Computed values

With PBEsol ΔSCF on r2SCAN geometries, we obtain for P on Si's site next to interstitial O in 4H-SiC (P63mc) (4H polytype, charge -1, on the Si site with 4 C at 1.88 to 1.89 Å, atom: O with 1 P at 1.77 Å, 3 Si at 1.78 to 1.80 Å and 5 C at 2.27 to 2.32 Å, part of the defect) (remark: such values missed their lab check) a core-level O 1s binding-energy shift (relative to O on C's site at charge +2) of -3.67 eV. Calculations on an O atom (of a hydroxyl; neighbours Zn at 2.01 Å (which has 4 O), Zn at 2.12 Å (4 O), In at 2.34 Å (5 O); H at 0.972 Å; 0.97 Å from the defect) at interstitial H (charge -1; as a hydroxyl; nearest metals Zn at 2.4 Å, Zn at 2.6 Å, In at 2.7 Å, In at 2.7 Å and Zn at 2.8 Å) in a-In–Ga–Zn–O with cation ratio In:Ga:Zn = 2:1:3 with r2SCAN ΔSCF (remark: a learned potential made the glass; it may ionize in a larger cell; metals trap two of the electrons, and in HSE06 such forms are almost never as stable as charge +1; includes a lasting rearrangement of the glass; without the cell's charged background, about 0.2 eV higher per unit of positive charge) yield a core-level O 1s binding-energy shift (relative to its element's mean in the defect-free film) of 1.37 eV. Calculations on an O atom (of a hydroxyl; neighbours Ga at 1.84 Å (which has 5 O), Zn at 2.00 Å (5 O); H at 0.995 Å; 1.0 Å from the defect) at interstitial H (charge -1; as a hydroxyl; nearest metals Zn at 2.3 Å, Ga at 2.5 Å, Zn at 2.8 Å, Ga at 2.9 Å and Ga at 3.2 Å) in a-InGaZnO4 with r2SCAN ΔSCF (remark: a learned potential made the glass; it may ionize in a larger cell; metals trap two of the electrons, and in HSE06 such forms are almost never as stable as charge +1; includes a lasting rearrangement of the glass; without the cell's charged background, about 0.2 eV higher per unit of positive charge) yield a core-level O 1s binding-energy shift (relative to its element's mean in the defect-free film) of 1.20 eV. Calculations on an O atom (neighbours Zn at 1.98 Å (which has 4 O), In at 2.06 Å (5 O), In at 2.10 Å (5 O); 2.53 Å from the defect) at an O vacancy (charge 0; the missing O was bonded to 2 In and 2 Zn; nearest metals In at 2.0 Å, Zn at 2.0 Å, Zn at 2.1 Å, In at 2.4 Å and Zn at 3.4 Å) in amorphous In-Zn oxide (In:Zn = 1:2) with HSE06 ΔSCF on r2SCAN geometries (remark: not checked against measurements; a learned potential made the glass; it may ionize in a larger cell) yield a core-level O 1s binding-energy shift (relative to its element's mean in the defect-free film) of -0.21 eV. Calculations on an O atom (neighbours Ga at 1.86 Å (which has 5 O), Ga at 1.91 Å (3 O), Ga at 1.95 Å (5 O); 2.29 Å from the defect) at an O vacancy holding one H (charge -1; as H on metal; the missing O was bonded to 3 Ga; nearest metals Ga at 1.9 Å, Ga at 2.0 Å, Ga at 2.6 Å, Ga at 3.2 Å and Ga at 3.4 Å) in a-InGaO (In:Ga = 1:5) with r2SCAN ΔSCF (remark: not checked against measurements; a learned potential made the glass; metals trap two of the electrons, and in HSE06 such forms are almost never as stable as charge +1; without the cell's charged background, about 0.2 eV higher per unit of positive charge) yield a core-level O 1s binding-energy shift (relative to its element's mean in the defect-free film) of -0.90 eV. With HSE06 ΔSCF on r2SCAN geometries, we obtain for the O atom (of those within 4 Å) whose 1s level changes most at an O vacancy (charge 0) in amorphous In-Zn oxide (In:Zn = 2:1) (remark: not checked against measurements; a learned potential made the glass; some sites may ionize in a larger cell) a core-level O 1s binding-energy shift (relative to its element's mean in the defect-free film, mean over 5 sites) of -0.09 eV, a core-level O 1s binding-energy shift (relative to its element's mean in the defect-free film, lowest of 5 sites) of -0.34 eV, a core-level O 1s binding-energy shift (relative to its element's mean in the defect-free film, highest of 5 sites) of 0.41 eV and a scatter (1σ) of the core-level O 1s binding-energy shift (over 5 sites) of 0.29 eV. Calculations on Si on Hf's site next to interstitial H in HfZrO4 (Pc) (polar orthorhombic phase, Hf and Zr in alternate (001) planes, charge +1, atom: O with 1 Hf at 2.01 Å and 2 Zr at 2.03 to 2.13 Å, 1.9 Å from the defect) with r2SCAN ΔSCF (remark: such values missed their lab check) yield a core-level O 1s binding-energy shift (relative to the same site in the perfect crystal) of -0.37 eV, a core-level O 1s binding-energy shift (relative to the mean over O's sites in the perfect crystal) of -0.14 eV, an initial-state part of the O 1s shift (relative to the same site in the perfect crystal) of -0.40 eV and a final-state (screening) part of the O 1s shift (relative to the same site in the perfect crystal) of 0.03 eV. Calculations on an O atom (in C9H17HfN2O3; bonded to H and O, and to Hf of the surface; donating an H bond to O) of the adsorbed product of the step O-Hf(C5H5)(NMe2)2* + O3 → O-Hf(C5H5)(NMe2)(NMeCH2-OOOH)* (earlier: HfCp(NMe2)3 binds at O-H and loses NMe2 as HNMe2) on hydroxylated m-HfO2(-111) with terminal and bridging OH coverages of 2.3 and 2.3 nm⁻² (surface coverage 0.76 nm⁻²) with PBEsol ΔSCF on r2SCAN+rVV10 geometries (remark: not checked against measurements; the product may have lower forms; less sure, as electrons probably drifted into a level that the hole pulls down) yield a core-level O 1s binding-energy shift (relative to O bonded to O in gaseous O3) of -3.73 eV. With PBEsol ΔSCF on r2SCAN+rVV10 geometries, we obtain for an O atom (bonded to H and C, and to W of the surface) of intact adsorbed EtCOOH on bare W(110) slab (surface coverage 0.88 nm⁻²) (remark: not checked against measurements) a core-level O 1s binding-energy shift (relative to O bonded to H and C in gaseous EtCOOH, after adding the adsorbate-free surface's work function) of -1.71 eV. With r2SCAN ΔSCF on r2SCAN+rVV10 geometries, we obtain for an O atom (in C6H18N3O3Sn; bonded to 2 O) of the adsorbed product of the step O-Sn(NMe2)3* + O3 → O-Sn(NMe2)2(NMeCH2-OOOH)* (earlier: Sn(NMe2)4 binds at O-H and loses NMe2 as HNMe2) on α-cristobalite SiO2(101) with 4.9 single silanols per nm² (coverage 0.61 per nm²) (remark: not checked against measurements; the product may have lower forms; less sure, as electrons probably drifted into a level that the hole pulls down) a core-level O 1s binding-energy shift (relative to O bonded to 2 O in gaseous O3) of -6.41 eV and a final-state (screening) part of the O 1s shift (relative to O bonded to 2 O in gaseous O3) of -2.23 eV. With r2SCAN ΔSCF, we obtain for an O atom (neighbours Zn at 1.96 Å (which has 4 O), Zn at 1.98 Å (4 O), Zn at 2.01 Å (4 O), In at 2.20 Å (6 O); 2.57 Å from the defect) at an O vacancy (charge 0; the missing O was bonded to 1 Ga and 3 Zn; nearest metals Ga at 1.4 Å, Zn at 1.7 Å, Zn at 2.0 Å, Zn at 2.2 Å and In at 2.9 Å) in amorphous In-Ga-Zn oxide (In:Ga:Zn = 1:1:2) (remark: not checked against measurements; a learned potential made the glass) a core-level O 1s binding-energy shift (relative to its element's mean in the defect-free film) of -0.14 eV. With r2SCAN ΔSCF, we obtain for C on Al's site next to a vacancy of O in alpha-Al2O3 (R-3c) (charge +3, atom: O with 1 C at 1.29 Å and 2 Al at 2.00 to 2.01 Å, 1.3 Å from the defect) (remark: such values missed their lab check) a core-level O 1s binding-energy shift (relative to the perfect crystal) of 3.53 eV, an initial-state part of the O 1s shift (relative to the perfect crystal) of 3.49 eV and a final-state (screening) part of the O 1s shift (relative to the perfect crystal) of 0.04 eV.